DFT results

With revPBE0, we obtain for a P atom occupying an O lattice site (P_O) (site 1 of 3) in hexagonal perovskite Ba5Ta4O15 (1 in 15) a calculated HOMO-LUMO gap of 0.000 eV.
Calculations on the neutral Pd vacancy (V_Pd) (next to 2 Se and 4 Te) in ordered PdTe1.5Se0.5 in P21, No. 4 (24-atom cell) with rVV10 yield a calculated HOMO-LUMO gap of 0.000 eV.
With DFT (PBEsol), we obtain for Cd2Zn3S2Te3 in Cm, No. 8 a calculated HOMO-LUMO gap of 0.049 eV.
With HSE06 hybrid DFT, we obtain for Ga12Al2CN13 in C2, No. 5 a calculated HOMO-LUMO gap of 0.000 eV.
With HSE06+D3(BJ), we obtain for a Si atom occupying a Ga lattice site (Si_Ga) in In5GaSe3S3 in P3m1, No. 156 (1 in 4) a calculated HOMO-LUMO gap of 0.000 eV.
Calculations on a neutral Cu-on-S antisite (next to 2 Cu, 1 Ga and 1 Mn) in CuMnGaS3 in P1 (36-atom cell) with HSE06 hybrid DFT yield a calculated HOMO-LUMO gap of 0.869 eV, a net spin magnetization integrated over the cell of 1 μB and a maximum spin magnetic moment on a single atom of 4.298 μB.
With DFT (PBEsol), we obtain for an Al atom occupying a Sn lattice site (Al_Sn) in CaPb2SnTe4 in P2/m, No. 10 (1 in 4) a calculated HOMO-LUMO gap of 0.000 eV.
Calculations on the neutral Ge vacancy (V_Ge) in ordered Ge0.125Si0.875 in Pmn21, No. 31 (32-atom cell) with DFT (PBEsol) yield a calculated HOMO-LUMO gap of 0.000 eV.
Calculations on the neutral Sr vacancy (V_Sr) in SrRh2P2 in P3221, No. 154 (30-atom cell) with r2SCAN meta-GGA yield a calculated HOMO-LUMO gap of 0.000 eV.
Calculations on Rh substituting for Ga in zinc-blende GaSb in F-43m (1 in 16) with HSE06 hybrid DFT (remark: doubtful: the moment doesn't fit the electron count, so bands are partly filled on this k-mesh) yield a calculated HOMO-LUMO gap of 0.000 eV, a net spin magnetization integrated over the cell of 1.759 μB and a maximum spin magnetic moment on a single atom of 0.868 μB.
Calculations on a Cr atom occupying a Mn lattice site (Cr_Mn) in tetragonal perovskite KMnF3 in I4/mcm, No. 140 (1 in 8) with HSE06 hybrid DFT yield a calculated HOMO-LUMO gap of 3.408 eV, a net spin magnetization integrated over the cell of 1 μB and a maximum spin magnetic moment on a single atom of 4.426 μB.
With DFT-LDA, we obtain for a P atom occupying an O lattice site (P_O) (3-fold site) in ZnMn2SnO6 in R3, No. 146 (1 in 24) a calculated HOMO-LUMO gap of 0.000 eV.
With HISS, we obtain for Cd4ZnS4Te in Cm a calculated HOMO-LUMO gap of 0.860 eV.
Calculations on In3Ga3P4Sb2 in Pmm2 with TPSS yield a calculated HOMO-LUMO gap of 0.121 eV.
With DFT-LDA, we obtain for an In atom occupying a Pb lattice site (In_Pb) (next to 5 Se and 1 Te) in ordered PbSe0.4Te0.6 in Fmmm, No. 69 (1 in 15) a calculated HOMO-LUMO gap of 0.000 eV.
With HSE06 hybrid DFT, we obtain for a neutral As vacancy (site 3 of 3) in Ga7As6Sb in Imm2 (28-atom cell) a calculated HOMO-LUMO gap of 0.000 eV.